Simulation summary

r2SCAN gives an isolated [2-1-10] wire in vacuum, 1.15 nm in diameter, of trigonal Ta2N (space group #164) (Ta16N8 per period, 24 atoms in total) a bond deficit of the ideal cut normalised to the bulk bond count (r_cut = 2.61 Å) of 10 % and a proportion of under-coordinated atoms in the unrelaxed, as-cut geometry of 29 %. HSE06 on r2SCAN geometries predicts that amorphous gallium-zinc oxide (1:5 Ga:Zn) (defect-free) (remark: such values missed their lab check; a learned potential made the glass) has a site- and sample-averaged magnitude of the quadrupolar coupling C_Q for ¹⁷O (7 quenched samples) of 3.12 MHz, an average absolute oxygen-17 quadrupole coupling constant C_Q (smallest of 7 quenched samples) of 2.96 MHz, a mean absolute C_Q(¹⁷O), max. of 7 quenched samples of 3.20 MHz, a 1σ inter-sample scatter of the mean ¹⁷O NQCC magnitude, C_Q, over 7 quenched models of 0.09 MHz, a mean size of the quadrupole coupling C_Q of ⁶⁷Zn, mean over 7 quenched samples of 22.8 MHz and a mean size of the quadrupole coupling C_Q of ⁶⁷Zn, lowest of 7 quenched samples of 21.7 MHz. r2SCAN with semicore states predicts that a Ga atom (bonded to 5 O at 1.87 to 1.96 Å) in amorphous indium-gallium oxide (1:5 In:Ga) (defect-free, melt-quenched sample 3) (remark: such values missed their lab check; a learned potential made the glass) has a ⁷¹Ga quadrupolar coupling constant C_Q of -18.5 MHz. r2SCAN gives a substrate-free layer, 0.52 nm thick, parallel to the (010) plane of orthorhombic PdSi (space group #62) (number of atomic layers N = 3) (remark: this method missed its lab check on elements' work functions) a Φ of 4.61 eV. r2SCAN + one-dimensional multiphonon theory with HSE06 coupling gives the Sc-vacancy pair (Sc_Si–V_C) in 4H-SiC (space group #186) (at the h site of C and the k site of Si, spin moment 0 μB in charge state -1 and 1 μB in charge state -2) (remark: the spin is unsure; a lower electronic state was found; such values missed their lab check badly, and real capture can be far faster) a direct nonradiative multiphonon electron capture cross section at T = 300 K, initial charge state -1 of 2.8e-18 cm². r2SCAN gives an O atom (bonded to 4 Zn; 3.44 Å from the defect) at interstitial H (charge -1; as a hydroxyl; nearest metals Zn at 2.5 Å, Zn at 2.5 Å, Zn at 2.6 Å, Zn at 2.7 Å and In at 2.9 Å) in amorphous indium-zinc oxide (1:5 In:Zn) (remark: not checked against measurements; a learned potential made the glass; it may ionize in a larger cell; metals trap two of the electrons, and in HSE06 such forms are almost never as stable as charge +1; includes a lasting rearrangement of the glass; without the cell's charged background, about 0.2 eV higher per unit of positive charge; with the core hole its sign may differ) a ΔEB(O 1s, initial state) with respect to the pristine-film O average of 0.32 eV and an initial-state chemical shift of the O 1s XPS binding energy from the same atom's defect-free value of 0.01 eV. r2SCAN on HSE06 geometries predicts that a K-on-Al substitution in w-AlN (charge -1, spin 1/2, about Cs symmetry, nucleus: Al with 4 N at 1.88 to 1.91 Å, 3.19 Å from the atom with the most spin) (remark: the isotropic part lacks core polarization) has an isotropic component of the aluminum-27 hyperfine interaction of 1.05 MHz and a ²⁷Al anisotropic hyperfine constant b (A∥ = a + 2b) of 0.71 MHz. r2SCAN gives Si at a Σ = 13 (431)[-111] symmetric tilt GB in body-centred cubic W (W substitutional site, 0.6 Å off the boundary plane, 1 solute/1.02 nm²) (remark: this method missed its lab check) a dopant or impurity segregation energy, bulk W substitutional site as zero (negative if trapped) of -1.21 eV. HSE06 on r2SCAN geometries predicts that an H atom (of a hydroxyl; nearest O at 0.971 and 2.27 Å; its O has In at 2.24 Å (which has 6 O), In at 2.42 Å (5 O), In at 2.51 Å (5 O)) at an O vacancy holding two H (charge +2; as one H on metal and a hydroxyl; the missing O was bonded to 3 In; nearest metals In at 2.0 Å, In at 2.3 Å, In at 2.7 Å, Zn at 2.8 Å and In at 3.5 Å) in amorphous indium-zinc oxide (5:1 In:Zn) (remark: such values missed their lab check, which had only other elements; a learned potential made the glass) has a ²H NMR quadrupolar coupling parameter C_Q of 0.286 MHz and an electric field gradient asymmetry parameter of 0.08. optB88-vdW//rev-vdW-DF2 predicts that an adlayer of OH on Al/Cu-terminated θ-CuAl2(101) (1.41 nm² cell) (remark: not checked against measurements; the surface itself rearranges; at best metastable in rev-vdW-DF2; lies above a mixture of thinner and denser layers in rev-vdW-DF2; may be far too high, as forms that rebuild the surface were set aside) has an average formation energy per adsorbate at a coverage of 10.7 nm⁻², relative to gas-phase H2O and H2 of -1.38 eV and an average formation energy per adsorbate at a coverage of 11.4 nm⁻², relative to gas-phase H2O and H2 of -1.35 eV. r2SCAN on HSE06 geometries gives the Ba-vacancy pair (Ba_Hf–V_O) in monoclinic HfO2 (charge +1, spin 1/2, on the O site with 3 Hf at a mean 2.08 Å, about C1 symmetry, nucleus: Hf with 7 O at 2.05 to 2.19 Å, 2.07 Å from the atom with the most spin) (remark: this charge is never the stable one; the isotropic part lacks core polarization) a Hf-177 isotropic HFCC of -24.2 MHz and a dipolar ¹⁷⁷Hf hyperfine coupling constant T (A∥ = a_iso + 2T) of 0.55 MHz. ωB97M-V/SMD//B3LYP-D4 predicts that the reaction of H3PO4(aq) with the low-k SiOCH model cluster Si(CH3)F2-OSiH3 that cleaves the Si–O bond (plus 3 explicit H2O, etchant conc. 1 M, proceeding associatively) (remark: this method missed its lab check) has an electronic energy of the entrance-channel complex relative to the separated-reactant asymptote of -28.2 kJ/mol, an electronic energy of TS1 (Si–O bond formation) relative to the isolated reactants of -18.7 kJ/mol, a relative electronic energy of the first intermediate (adduct, separated reactants = 0) of -21.5 kJ/mol, an electronic energy of the second saddle point (H transfer) relative to the separated-reactant asymptote of 1.8 kJ/mol, an INT2 (adduct) electronic energy relative to infinitely separated reactants of -11.0 kJ/mol and an electronic energy of TS3 (Si-O bond cleavage) relative to the separated reactants of -10.3 kJ/mol. harmonic transition-state theory on r2SCAN+rVV10//rev-vdW-DF2 predicts that the surface reaction Al(C2H5)3I_ads → Al(C2H5)2I_ads + C2H5_ads at the Al/Sc-terminated (111) surface of Al3Sc (remark: the same calculation in rev-vdW-DF2 missed its lab check on barriers; the barrier may be far too high, as the top wasn't joined to the reactant; no saddle, as the path falls straight to the products) has a 200 °C forward rate constant, log10(k/s⁻¹) of 6.8, a 300 °C forward rate constant, log10(k/s⁻¹) of 7.6 and a 400 °C forward rate constant, log10(k/s⁻¹) of 8.1. r2SCAN gives polar orthorhombic (Pca21) HfO2 with Se on 3.12% of the anion sites (stress-free, Hf32O62Se2 cell, single domain, axis 1 the long one and 3 along the polarization as counted from fluorite) (remark: not checked against measurements) an elastic stiffness coefficient c11 (Voigt notation) of 370 GPa, an elastic stiffness coefficient c22 (Voigt notation) of 361 GPa, an elastic stiffness coefficient c33 (Voigt notation) of 360 GPa, an elastic stiffness coefficient c23 (Voigt notation) of 127 GPa, an elastic stiffness coefficient c13 (Voigt notation) of 107 GPa and an elastic stiffness coefficient c12 (Voigt notation) of 156 GPa. r2SCAN+rVV10 predicts that a loss peak (mostly the Ge-H stretch of GeH bonded to three Ge) in the infrared difference spectrum (after less before, reacting groups only, field normal to the surface, 20 cm-1 line width) of the step GeH4(g) → GeH3* + H* (at two bonded surface atoms (bare Ge and bare Ge)) on otherwise H-passivated (110) surface of Ge (lateral cell size 1.4 nm²) (remark: not checked against measurements; the product may have lower forms) has a per-cell reduction in infrared intensity IIR, from peak height as a single-line equivalent of 17 km/mol. LAK on r2SCAN geometries predicts that an O atom (bonded to 3 Ga; 2.88 Å from the defect) (the lower in coupling of 2 such) at an O vacancy holding one H (charge -1; as H on metal; the missing O was bonded to 3 Ga; nearest metals Ga at 1.6 Å, Ga at 1.9 Å, Ga at 2.1 Å, Ga at 3.2 Å and Ga at 3.4 Å) in am-Ga2O3 (remark: such values missed their lab check; a learned potential made the glass; metals trap two of the electrons) has a ¹⁷O NMR quadrupolar coupling parameter C_Q of 5.19 MHz.